Computed values

* intermetallic Sc₄TaRu₅ [R-3m, no. 166]: DFT-r2SCAN volume 16 Å³/atom